r2SCAN meta-GGA predicts that SmRh3Si2 (samarium rhodium silicide) in P6/mmm has an unscreened plasma energy of the conduction electrons of 5.14 eV, a minimum unscreened plasma energy over polarizations of 2.90 eV, a lowest plasmon frequency of 18.62 eV, a solar absorptance of an opaque sample of 39 %, a visible light transmittance of a 10 nm film of 26 % and a width of the hyperbolic frequency range of 0.21 eV. r2SCAN meta-GGA predicts that HfNbB3 (hafnium niobium boride) in Cmcm has an unscreened plasma energy of the conduction electrons of 4.17 eV, a minimum unscreened plasma energy over polarizations of 3.89 eV, a lowest plasmon frequency of 22.45 eV, a solar absorptance of an opaque sample of 44 %, a visible light transmittance of a 10 nm film of 22 % and a width of the hyperbolic frequency range of 0.00 eV. r2SCAN meta-GGA predicts that Y2Zn3Si (yttrium zinc silicide) in Pmm2 has an unscreened plasma energy of the conduction electrons of 4.29 eV, a minimum unscreened plasma energy over polarizations of 3.67 eV, a lowest plasmon frequency of 14.24 eV, a plasmonic quality factor −ε1/ε2 at 633 nm of 0.39, a solar absorptance of an opaque sample of 44 % and a visible light transmittance of a 10 nm film of 46 %. r2SCAN+rVV10 predicts that Ca4Sb3 (calcium antimonide) in I-43d has an unscreened plasma energy of the conduction electrons of 1.92 eV, a lowest plasmon frequency of 13.16 eV, a solar absorptance of an opaque sample of 67 %, a visible light transmittance of a 10 nm film of 54 % and an average imaginary part of the interband relative permittivity (800–2500 nm) of 11. r2SCAN meta-GGA gives intermetallic Fe2Pd3Pt in Cmmm an unscreened plasma energy of the conduction electrons of 5.26 eV, a minimum unscreened plasma energy over polarizations of 4.97 eV, a plasmonic quality factor −ε1/ε2 at 633 nm of 0.27, a solar absorptance of an opaque sample of 33 %, a visible light transmittance of a 10 nm film of 17 % and a width of the hyperbolic frequency range of 0.00 eV. r2SCAN meta-GGA predicts that intermetallic In2Ga6Al in Cmmm has an unscreened plasma energy of the conduction electrons of 7.45 eV, a minimum unscreened plasma energy over polarizations of 6.61 eV, a lowest plasmon frequency of 12.88 eV, a plasmonic quality factor −ε1/ε2 at 633 nm of 1.3, a solar absorptance of an opaque sample of 16 % and a visible light transmittance of a 10 nm film of 10 %. r2SCAN meta-GGA predicts that intermetallic Sc5Ni2Ga5 in C2/m has an unscreened plasma energy of the conduction electrons of 2.55 eV, a lowest plasmon frequency of 14.38 eV, a solar absorptance of an opaque sample of 46 %, a visible light transmittance of a 10 nm film of 23 %, a width of the hyperbolic frequency range of 0.00 eV and an average imaginary part of the interband relative permittivity (800–2500 nm) of 31. r2SCAN meta-GGA predicts that intermetallic LaNi2Ga in R-3m has an unscreened plasma energy of the conduction electrons of 4.84 eV, a minimum unscreened plasma energy over polarizations of 3.77 eV, a lowest plasmon frequency of 12.66 eV, a plasmonic quality factor −ε1/ε2 at 633 nm of 0.26, a solar absorptance of an opaque sample of 40 % and a visible light transmittance of a 10 nm film of 29 %.